DFT results

PBEsol gives tetragonal ordered Ga<sub>0.5</sub>Al<sub>0.5</sub>P [P-4m2, tetragonal] (uniaxial strain ∥ [100]: -1.5%) a mean atomic volume of 20.1 Å^3/atom.